Calculated properties

Crystal	Symmetry	Case	Method	Result
hexagonal KSnAs	P63mc, No. 186	temperature: 300	DFT-HSE06	BTE-calculated κ_latt in the direction of easiest heat flow at room temperature (DFT-HSE06) 3.84 W/m-K; isotropic average of κ_l at room temperature in the absence of isotopic disorder (HSE06 Boltzmann transport calculation) 3.14 W/m-K; 4ph share of the total scattering rate of heat-carrying phonons at room temperature (HSE06 phonon BTE) 12.6 %; MFP below which phonons contribute 50% of κ_lat at room temperature (HSE06, BTE) 24.6 nm; lattice contribution to the a-axis thermal conductivity at room temperature (HSE06 + BTE) 3.84 W/m-K; lattice thermal conductivity κ_b at room temperature from HSE06 BTE calculations 3.84 W/m-K
CsHoZnTe3	Cmcm	-	DFT-HSE06	lattice contribution to the a-axis thermal conductivity at room temperature (HSE06 + BTE) 1.27 W/m-K; lattice thermal conductivity κ_b at room temperature from HSE06 BTE calculations 0.28 W/m-K; c-axis κ_l at room temperature obtained by solving the BTE at the HSE06 level 0.70 W/m-K; MFP below which phonons contribute 50% of κ_lat at room temperature (HSE06, BTE) 9.5 nm; isotropic average of κ_l at room temperature in the absence of isotopic disorder (HSE06 Boltzmann transport calculation) 0.76 W/m-K; 4ph share of the total scattering rate of heat-carrying phonons at room temperature (HSE06 phonon BTE) 17.1 %